Computed values

wurtzite ZnO (P6$_{3}$mc), complex formed by an oxygen vacancy and sodium incorporated on the zinc sublattice, charge 0, spin 1/2, about Cs symmetry, nucleus: Zn with 3 O at 1.93 Å, 3.36 Å from the atom with the most spin
functional: HSE06 hybrid DFT
remark: this charge is never the stable one
quadrupole coupling eQVzz/h of ⁶⁷Zn: 46.4 MHz
field-gradient asymmetry η: 0.03
net spin on the atom (in its Voronoi cell): 0.160 electrons
net s spin on the atom (in its PAW sphere): 0.016 electrons
net p spin on the atom (in its PAW sphere): 0.025 electrons
net d spin on the atom (in its PAW sphere): 0.008 electrons